Computed values

Rb2RhO4 (space group C2/m, #12) was studied in r2SCAN, where its hole mass (at 5° from a) equals 23 m_e and its hole mass (along b) equals 24 m_e.
Within r2SCAN+rVV10, In2GaBr3 (space group Immm, #71) is found to have a hole mass (along c) of 0.29 m_e, a hole mass (along b) of 0.30 m_e and a hole mass (along a) of 0.33 m_e.
KLiY2Cl8 (space group P2/m, #10) was studied in r2SCAN+rVV10, where its hole mass (at 13° from the normal to the ab plane) equals 3.5 m_e and its hole mass (across that direction) equals 13 m_e.
Within r2SCAN, KNO (space group C2/m) is found to have a hole mass (along c) of 1.8 m_e, a hole mass (along b) of 4.3 m_e and a hole mass (normal to the bc plane) of 8.4 m_e.
K2Co3V2O8(OH)2 (space group C2/m, #12) was studied in r2SCAN+U, where its hole mass (at 2° from c) equals 6.9 m_e and its hole mass (at 2° from the normal to the bc plane) equals 44 m_e.
SrAgAlF6 (space group P-31c, #163) was studied in r2SCAN, where its hole mass (in the ab plane) equals 43 m_e.
CaFe5O7 (space group Cmcm, #63) was studied in r2SCAN+U, where its hole mass (along b) equals 6.1 m_e and its hole mass (along a) equals 8.7 m_e.
K2CuPt2O6 (space group C2/m) was studied in r2SCAN, where its hole mass (along b) equals 21 m_e.
EuHP4O12 (space group P-1, #2) was studied in r2SCAN, where its hole mass (at 9° from b) equals 34 m_e.
Within r2SCAN+rVV10, Ba3VS5 (space group Pnma, #62) is found to have a hole mass (along b) of 3.6 m_e and a hole mass (along c) of 3.8 m_e.
Tl2CuPa2S6 (space group C2/m, #12) was studied in r2SCAN+rVV10, where its hole mass (at 10° from a) equals 15 m_e and its hole mass (along b) equals 29 m_e.
RbCuRhCl6 (space group C2, #5) was studied in r2SCAN+rVV10, where its hole mass (at 23° from [10−1]) equals 7.8 m_e, its hole mass (along b) equals 10 m_e and its hole mass (at 15° from [101]) equals 23 m_e.
Cs2ReH9 (space group P-62m, #189) was studied in r2SCAN, where its hole mass (in the ab plane) equals 26 m_e and its hole mass (along c) equals 8.4 m_e.
Within r2SCAN+rVV10, AmIBr (space group Pnma, #62) is found to have a hole mass (along b) of 19 m_e and a hole mass (along c) of 38 m_e.
Lu(SeO3)F (space group P2_1/m, #11) was studied in r2SCAN, where its hole mass (along a) equals 1.0 m_e, its hole mass (normal to the ab plane) equals 4.2 m_e and its hole mass (along b) equals 16 m_e.
Within r2SCAN, RbPdCr2O8 (space group P-3, #147) is found to have a hole mass (in the ab plane) of 3.7 m_e.